{"formula": "GaO6Ti3", "sg": "No. 146", "xc": "SevenNet-l3i5 (machine-learned potential)", "compression modulus [GPa]": 187}
{"formula": "BaCaHf2O6", "sg": "P4/mmm", "xc": "SevenNet-0 (machine-learned potential)", "compression modulus [GPa]": 164}
{"formula": "Co3Ni2Si10", "sg": "No. 12", "xc": "MACE-MPA-0 (machine-learned potential)", "compression modulus [GPa]": 191}
{"formula": "AsBiSr3", "sg": "No. 221", "xc": "PBEsol", "compression modulus [GPa]": 31}
{"formula": "N2VW", "sg": "No. 15", "xc": "PET-OMat-S (machine-learned potential)", "compression modulus [GPa]": 346}
{"formula": "Br2HfSr", "sg": "No. 164", "xc": "PET-MAD-S 1.6 (machine-learned potential)", "compression modulus [GPa]": 36}
{"formula": "LiAuCu", "sg": "Imma", "xc": "PET-MAD-S 1.6 (machine-learned potential)", "compression modulus [GPa]": 78}
{"formula": "Cl6Cs2GeSn", "sg": "No. 123", "xc": "PET-OMAD-S (machine-learned potential)", "compression modulus [GPa]": 27}
{"formula": "CHfN2Nb2", "sg": "No. 156", "xc": "SevenNet-0 (machine-learned potential)", "compression modulus [GPa]": 312}
{"formula": "PbSn", "sg": "No. 225", "xc": "PET-OMAD-S (machine-learned potential)", "compression modulus [GPa]": 47}
{"formula": "zinc silicon nitride (ZnSiN2)", "sg": "No. 156", "xc": "SevenNet-l3i5 (machine-learned potential)", "compression modulus [GPa]": 180}
{"formula": "SnSi9", "sg": "I-4m2", "xc": "GFN1-xTB (tight binding)", "compression modulus [GPa]": 82}